First-principles data

At the DFT-r2SCAN level, hexagonal GaN2Ti3 in P63/mmc, #194 shows an avg. imaginary dielectric constant from band-to-band transitions (800–2500 nm) of 46.1, a mean absorption cross section per unit volume of a small sphere in water at wavelengths from 700 to 1350 nm of 3.4 μm² per μm³ and a mean absorption cross section per unit volume of a small sphere in water at wavelengths from 400 to 700 nm of 18.2 μm² per μm³.
At the DFT-r2SCAN level, orthorhombic NTi2Zn in Cmcm, #63 shows an avg. imaginary dielectric constant from band-to-band transitions (800–2500 nm) of 34.2, a mean absorption cross section per unit volume of a small sphere in water at wavelengths from 700 to 1350 nm of 5.0 μm² per μm³ and a mean absorption cross section per unit volume of a small sphere in water at wavelengths from 400 to 700 nm of 15.7 μm² per μm³.